{"formula": "hydroxylated monoclinic ZrO2(-111), with 4.5 bridging OH per nm²", "case": "Si atom (bonded to 3 Cl and Si) of intact adsorbed Si2Cl6, coverage 0.75 per nm²", "xc": "r2SCAN+rVV10", "remark": "partly dissociated, with a bond stretched by over 18%; a bond of the surface opens", "smallest bond length d(Si–Cl) [angstrom]": 2.04, "length of the longest silicon–chlorine bond [angstrom]": 2.10, "interatomic distance between bonded Si atoms [angstrom]": 2.39, "z coordinate relative to the highest non-hydrogen atom of the slab without adsorbate [angstrom]": 3.4}
{"formula": "bare (111)-oriented platinum surface", "case": "Si atom (in Cl2Si; bonded to 2 Cl, and to 3 Pt of the surface) of reacted Si2Cl6 (split into Cl3Si (on Pt), Cl2Si (on Pt) and Cl (on Pt)), coverage 0.94 per nm²", "xc": "r2SCAN+rVV10", "remark": "other products may be lower", "smallest bond length d(Si–Cl) [angstrom]": 2.04, "length of the longest silicon–chlorine bond [angstrom]": 2.08, "distance from Si to the nearest surface Pt atom [angstrom]": 2.28, "max. Si-Pt bond length (adsorbate-substrate) [angstrom]": 2.86, "z coordinate relative to the highest non-hydrogen atom of the slab without adsorbate [angstrom]": 1.9}